{"formula": "amorphous InGaZnO4 with 6.9 OH per nm²", "case": "C atom (bonded to H and 2 O) of intact adsorbed HCOOH, coverage 0.86 per nm²", "xc": "r2SCAN ΔSCF on r2SCAN+rVV10 geometries", "remark": "not checked against measurements; one small patch, and a learned potential made the glass; the surface is metastable, as it has a lower form; less sure, as electrons probably drifted into a level that the hole pulls down", "C 1s BE relative to that of C coordinated to H and 2 O in HCOOH vapor [eV]": -1.68, "final-state (screening) part of the C 1s shift (relative to C bonded to H and 2 O in gaseous HCOOH) [eV]": -2.12}